* β-Ga2O3 (C2/m), (100) surface, 6.1 Å film: GGA-PBE ionization potential 7.05 eV
* NiAl3 (R-3m), (11-20) surface, 4.3 Å film: GGA-PBE γ_surf 1.30 J m⁻²
* ordered Al0.25Ga0.75Sb (#215): LDA (remark: doubtful: it includes the strain energy of another functional's geometry) energy relative to the composition-weighted average of GaSb and AlSb in their F-43m forms 2.716 meV atom⁻¹
* Co2NiSi6(100) surface (#139), film thickness 3.8 Å: r²SCAN+rVV10 E_vac − EF 4.84 eV